## zinc-blende ZnS(110), with one H2S for each top Zn, a third of them split into SH and H, band of the S-H stretch of SH bonded to Zn (the lower in wavenumber of 2 such; one mode per cell), 1.2 nm² cell
r2SCAN+rVV10 results
ω_harm: 2567 cm-1
fundamental frequency in the Morse oscillator model: 2441 cm-1
harmonic wavenumber after deuteration (H → D): 1843 cm-1

## amorphous InGaZnO4 of low density (5.53 g/cm³), Zn atom (bonded to 4 O; 3.53 Å from the defect) at an O vacancy holding two H (charge 0; as two H on metals; the missing O was bonded to 2 In and 1 Zn; nearest metals In at 2.0 Å, Zn at 2.1 Å, In at 2.1 Å, Zn at 3.6 Å and Zn at 3.6 Å)
LAK on r2SCAN geometries results
remark: such values missed their lab check; a learned potential made the glass
⁶⁷Zn quadrupolar coupling constant C_Q: 36.4 MHz

## bare Mo(110), Si atom (in C3H7Si; bonded to C, and to 4 Mo of the surface) of reacted Si(nPr)Cl3 (split into C3H7Si (on Mo) and 3 × Cl (on Mo)), coverage 0.89 per nm²
r2SCAN+rVV10 results
remark: other products may be lower
Si-C bond distance: 1.88 angstrom
distance from Si to the nearest surface Mo atom: 2.46 angstrom
d_max(Si–Mo) to the surface: 2.75 angstrom
vertical offset Δz from the highest non-H atom of the pre-adsorption surface: 1.8 angstrom

## amorphous InGaZnO_x (In/Ga/Zn molar ratio 4/1/1), O atom (bonded to 4 In; 3.21 Å from the defect) at interstitial H (charge +1; as a hydroxyl; nearest metals In at 2.6 Å, In at 2.6 Å, In at 2.7 Å, In at 3.2 Å and In at 3.5 Å)
r2SCAN results
remark: not checked against measurements; a learned potential made the glass; the structure isn't a minimum in HSE06; without the cell's charged background, about 0.2 eV higher per unit of positive charge; with the core hole its sign may differ
initial-state O 1s core-level shift (CLS) from the mean O binding energy in the defect-free film: 0.67 eV
change in the atom's initial-state O 1s binding energy on introducing the defect: -0.05 eV

## Ge(111) covered by 1 ML Cl (one per top Ge atom), etch step Cl2(g) → Cl (near the surface, with no covalent bond to it) + Cl (on its neighbour Ge), with the surface's Ge-Ge parted (the first reaction of Cl2 near the Ge-Ge back bond of (*Ge)3GeCl), surface area of 1.25 nm² per cell
HSE06-D3(BJ)//r2SCAN+rVV10 results
remark: not checked against measurements
adsorption energy before reaction (negative if bound): -0.18 eV

## an isolated pair of neutral Cd and Xe atoms, lowest electronic state found, relative to the separate atoms
scalar-relativistic PBE0 results
remark: not checked against measurements
interatomic potential at 1.4 Å: 57.76 eV
interatomic potential at 1.5 Å: 40.09 eV
interatomic potential at 1.6 Å: 28.19 eV
interatomic potential at 1.8 Å: 14.38 eV
interatomic potential at 2 Å: 7.612 eV
interatomic potential at 2.2 Å: 4.177 eV

## pair of neutral Co and Zn atoms in vacuum, lowest electronic state found, positive when Zn carries the partial positive charge
scalar-relativistic r2SCAN results
electric dipole moment at an internuclear distance of 0.25 Å: -0.13 D
electric dipole moment at an internuclear distance of 0.3 Å: -0.37 D
electric dipole moment at an internuclear distance of 0.35 Å: -0.96 D
electric dipole moment at an internuclear distance of 0.4 Å: -0.72 D
electric dipole moment at an internuclear distance of 0.45 Å: -0.90 D
electric dipole moment at an internuclear distance of 0.5 Å: -0.96 D

## an isolated pair of neutral In and Ir atoms, lowest electronic state found, classical scattering by the repulsive part of the potential, by centre-of-mass energy
scalar-relativistic Hartree-Fock results
remark: not checked against measurements
σMT(E = 100 eV): 5.67 Å²
σMT(E = 300 eV): 3.67 Å²
σMT(E = 1000 eV): 2.11 Å²
σMT(E = 3000 eV): 1.19 Å²

## gas-phase dissociation RuCpEt⁻ → RuEt⁻ + Cp
ωB97M-V//ωB97X-D3(BJ) results
remark: not checked against measurements; spin-contaminated
ΔE_diss(0 K): 3.96 eV

## monoclinic SrHg2Sn2 in C2/m, #12, r2SCAN-relaxed structure, b < c < a
r2SCAN + SOC results
ρλ (constant λ, from direction-averaged σ): 45.3 ×10⁻¹⁶ Ω m²

## methylated amorphous SiO2 (a model of SiOCH), with 2.8 Si-CH3 and 1.4 OH per nm², reaction Ru(dmbd)(CO)3 → Ru(dmbd)(CO)2* + CO (Ru(dmbd)(CO)3 = tricarbonyl(2,3-dimethylbutadiene)ruthenium) at a full inhibitor layer of acetic acid (bound by AcOH + OH* → C2H3O2* + H2O; 0.7 per nm²), 1.45 nm² cell
ωB97M-V//r2SCAN+rVV10 results
remark: not checked against measurements; an unconfirmed saddle; one patch of a glass that a learned potential made; the slab may have a lower form
transition-state energy relative to the separated reactants: 0.85 eV
energy barrier with respect to the adsorbed state: 1.52 eV
TS energy on the inhibited surface relative to that on the uninhibited surface, each at its best site: -0.08 eV

## elementary step Ti(CH3)2* → Ti(CH2)(CH3)* + H* on the Si-terminated (210) surface of TiSi (cell with b < c < a)
RPBE//rev-vdW-DF2 results
remark: this method puts whole depositions too far uphill
reaction energy at infinite separation of the adsorbed species: 0.64 eV

## OH-terminated m-HfO2(-111) (terminal OH: 2.3 nm⁻², bridging OH: 2.3 nm⁻²), O atom (in C13H17HfO; bonded to C and Hf, and to Hf of the surface) of the adsorbed product of the step O-H* + Hf(MeCp)2Me(OMe) → O-Hf(MeCp)2(OMe)* + CH4, surface concentration Γ = 0.76 nm⁻²
r2SCAN ΔSCF on r2SCAN+rVV10 geometries results
remark: its lab check passed, but had no case like this; the product may have lower forms
O 1s binding energy (referenced to the vacuum level of the adsorbate-free surface, calibrated to one measured line): 536.89 eV
binding energy offset of the oxygen 1s photoemission peak from the substrate's own peak: 1.69 eV
initial-state contribution to the substrate-referenced oxygen 1s binding-energy shift: 1.03 eV
relaxation contribution to the O 1s chemical shift with respect to the substrate peak: 0.66 eV

## amorphous In-Ga-Zn oxide (In:Ga:Zn = 2:1:1), Ga atom (with a share of the trapped electrons; neighbours O at 1.84, 1.87 and 1.93 Å; nearest metal In at 2.81 Å; 1.62 Å from the defect) at an O vacancy (charge 0; the missing O was bonded to 2 In and 1 Ga; nearest metals Ga at 1.6 Å, In at 1.9 Å, In at 2.6 Å, Zn at 2.7 Å and Zn at 2.9 Å)
r2SCAN ΔSCF results
remark: not checked against measurements; a learned potential made the glass
Ga 2p XPS binding energy shift vs. the mean over Ga atoms in the defect-free film: -0.49 eV

## amorphous Si3N4 with 4.3 NH2 and 4.3 NH per 100 Å² of surface, trimethoxy(propyl)silane adsorbed, 1.16 nm² periodic slab, gas held at 10 Pa
transition-state theory on r2SCAN+rVV10 results
remark: not checked against measurements; one patch of a glass that a learned potential made; the slab has a lower form
log10 of the equilibrium fractional coverage by the intact molecule at 250 °C, ignoring reactions: -7.6

## Nb,N-codoped monoclinic ZrO2 (P21/c) with Nb on 12.5% of cation sites and N on 6.25% of anion sites, fully relaxed Zr28Nb4O60N4 supercell, one special quasi-random structure
r2SCAN+rVV10 results
mass per unit volume: 5.890 g/cm3
effective polar-mode frequency: 346 cm-1

## CsCl-type LiAg, single-crystalline, (110) top surface, I ∥ [001], specularity parameter p = 0 at all surfaces
r2SCAN + a Boltzmann size-effect model results
remark: not checked against measurements; its bulk resistivity comes from a calculation that missed its lab check
ρ_film (5 nm, 295 K): 13.0 μΩ-cm
ρ_film (10 nm, 295 K): 10.5 μΩ-cm
ρ_film (20 nm, 295 K): 9.04 μΩ-cm

## CdSnO3 with the defect pyrochlore structure, stress-free, space group Fd-3m
HSE06 on r2SCAN+rVV10 geometries results
remark: not checked against measurements; the defect-pyrochlore cell's phonons weren't tested
computed band gap: 0.83 eV

## unsupported (110) nanosheet of 10 cation layers taken from cubic rock-salt MgO (Fm-3m), 2×2 cell, with 1 × (O replaced by 2 Cl) on each face per 50 Å² cell
r2SCAN+rVV10 results
remark: not checked against measurements
interlayer spacing between cation layers 1 and 2 (numbered from the surface, averaged over both faces): 1.752 angstrom
interlayer spacing between cation layers 2 and 3 (numbered from the surface, averaged over both faces): 1.468 angstrom
interlayer spacing between cation layers 3 and 4 (numbered from the surface, averaged over both faces): 1.494 angstrom
interlayer spacing between cation layers 4 and 5 (numbered from the surface, averaged over both faces): 1.475 angstrom
interlayer spacing between cation layers 5 and 6 (numbered from the surface, averaged over both faces): 1.485 angstrom

## a-InGaO (In:Ga = 3:1), O atom (of a hydroxyl; neighbours In at 2.13 Å (which has 6 O), In at 2.27 Å (6 O), In at 2.30 Å (6 O); H at 1.003 Å; 1.0 Å from the defect) at interstitial H (charge +1; as a hydroxyl; nearest metals In at 2.5 Å, In at 2.7 Å, In at 2.7 Å, In at 2.9 Å and In at 3.0 Å)
HSE06 on r2SCAN geometries results
remark: such values missed their lab check; a learned potential made the glass; includes a lasting rearrangement of the glass
¹⁷O quadrupolar coupling constant C_Q: -3.75 MHz
EFG asymmetry parameter η: 0.65

## amorphous InGaZnO_x (In/Ga/Zn molar ratio 5/1/6), H atom (neighbours Zn at 1.68 Å (which has 4 O), Zn at 1.99 Å (4 O); nearest O at 2.35 and 2.55 Å) at interstitial H (charge 0; as H on metal; nearest metals Zn at 1.7 Å, Zn at 2.0 Å, Zn at 2.5 Å, In at 2.6 Å and Zn at 3.0 Å)
LAK on r2SCAN geometries results
remark: a learned potential made the glass; the structure isn't a minimum in HSE06; this form is never the stable one in HSE06
s contribution to the local spin moment in the PAW sphere: 0.156 electrons

## the gas-phase reaction SiCl3(Me-amd) → SiCl3 + Me-amd, Me-amd: N,N'-dimethylacetamidinato
ωB97M-V//PBE0-D3(BJ) results
remark: not checked against measurements
DH_298 (bond dissociation enthalpy): 428.1 kJ/mol
Gibbs free energy of reaction at 298 K and 1 bar: 369 kJ/mol
Gibbs free energy of reaction at 500 K and 1 bar: 327 kJ/mol
Gibbs free energy of reaction at 700 K and 1 bar: 285 kJ/mol

## 5-atom zinc cluster on the (110) surface of tungsten, lowest-energy non-flat-lying structure
r2SCAN+rVV10 results
minimum Zn-Zn interatomic distance in the cluster: 2.45 angstrom
closest contact with a surface W atom: 2.57 angstrom
Q_Bader of the cluster: -0.34 e
sum of the Hirshfeld spin moments of the cluster atoms: 0.0 μ_B
cluster–support adhesion energy, E_adh (gas-phase cluster fixed in the adsorbed geometry as reference, positive for binding): 8.76 eV

## AlCl⁺ + NH3 + 2e⁻ channel in electron ionization of gas-phase AlCl(NH3)
ωB97M-V//ωB97X-D3(BJ) results
remark: not checked against measurements
minimum energy thermochemically required for the reaction at 0 K: 9.71 eV

## gaseous CoCl2(tmeda), name: dichloro(tetramethylethylenediamine)cobalt
binary-encounter-Bethe (BEB) theory on Hartree-Fock orbitals with an ωB97M-V threshold results
remark: not checked against measurements; Hartree-Fock's electronic state may differ from DFT's
total electron impact ionisation cross-section at 70 eV: 27.6 Å²
total electron impact ionisation cross-section at 100 eV: 27.3 Å²
total electron impact ionisation cross-section at 200 eV: 22.3 Å²
total electron impact ionisation cross-section at 500 eV: 13.5 Å²
total electron impact ionisation cross-section at 1000 eV: 8.26 Å²

## gas-phase DEA reaction SiBr3 + e⁻ → SiBr2 + Br⁻
B2GP-PLYP-D3(BJ)//ωB97X-D3(BJ) results
remark: not checked against measurements
minimum energy thermochemically required for the reaction at 0 K: -1.03 eV

## HF-assisted hydrolysis of the Si–Si bond in the silicon cluster model Si(SiH3)2(OH)-SiH3 in aqueous solution, 3 additional explicit H₂O, etchant at 1 mol L⁻¹, associative reaction path
PBE0-D3(BJ)/SMD//B3LYP-D4 results
remark: this method missed its lab check
Gibbs free energy of association of the separated reactants into the reactant complex at 25 °C: 17.4 kJ/mol
ΔG_TS1 referenced to the separate reactants (Si–O bond making and H transfer, T = 25 °C): 105.6 kJ/mol
Gibbs energy of the addition intermediate at 25 °C measured from the isolated reactants: 94.4 kJ/mol
ΔG(TS2) vs. separated reactants (Si–Si cleavage, 2 H transfers, 25 °C): 126.8 kJ/mol
G(product complex) − G(separated reactants) at 25 °C: -39.1 kJ/mol

## amorphous InGaZnO_x (In/Ga/Zn molar ratio 10/1/1), O atom (bonded to 2 In and 1 Ga; 3.28 Å from the defect) at an O vacancy (charge 0; the missing O was bonded to 3 In; nearest metals In at 1.8 Å, In at 1.8 Å, In at 3.0 Å, In at 3.2 Å and In at 3.5 Å)
LAK on r2SCAN geometries results
remark: such values missed their lab check; a learned potential made the glass
¹⁷O quadrupolar coupling constant C_Q: 4.58 MHz

## chlorine-terminated silicon (100) in the 2×1 reconstruction (one Cl at each end of every dimer), one impact of a neutral 35 eV Ar atom, incident along the normal, on a line that passes 1.91 Å from Si 1.2 Å below the top and 0.14 Å from Si 2.5 Å below the top, slab at 0 K
r2SCAN molecular dynamics results
remark: not checked against measurements; the slab is thin for this impact; one trajectory, not a mean
kinetic energy of the Si ejected from the back: 9.33 eV
exit angle of the Si ejected from the back (from the normal): 4 degrees

## substitutional Nb on the Zr site in freestanding 1T-ZrSe2 monolayer
r2SCAN+rVV10 results
remark: such values missed their lab check
charge-state transition level (+/0) referenced to the VBM: 0.37 eV
donor ionization energy (+/0): 0.47 eV
(+1/0) charge transition level relative to the vacuum level: -5.62 eV
acceptor ionization energy (0/−): 0.76 eV
charge-state transition level (0/−) under the CBM: 0.08 eV
(0/-1) charge transition level relative to the vacuum level: -5.23 eV

## *Ti(NH2)Cl3 → *Ti(NH)Cl3 + *H on the N/Ti-terminated TiN(100) facet
optB88-vdW//rev-vdW-DF2 results
remark: this method puts whole depositions too far uphill
reaction energy at infinite separation of the adsorbed species: 0.77 eV

## clean Pt(111), reaction MoO2Cl2 → MoOCl2* + O* (dissociative adsorption), A = 1.07 nm² per surface cell
transition-state theory on RPBE//r2SCAN+rVV10 results
remark: r2SCAN+rVV10 missed its lab check on barriers; its electronic state is in doubt; other bonds change too
log10(rate/s⁻¹) per free site from the gas at 1 Torr, 100 °C: -21.3
log10(rate/s⁻¹) per free site from the gas at 1 Torr, 200 °C: -16.8
log10(rate/s⁻¹) per free site from the gas at 1 Torr, 300 °C: -13.8
log10(rate/s⁻¹) per free site from the gas at 1 Torr, 400 °C: -11.7